Calculated properties

orthorhombic ScGaGe (space group Cmcm, orthorhombic), at the lattice parameters of ScSiGe by DFT-PBEsol -> calculated VBM–CBM gap 0.00 eV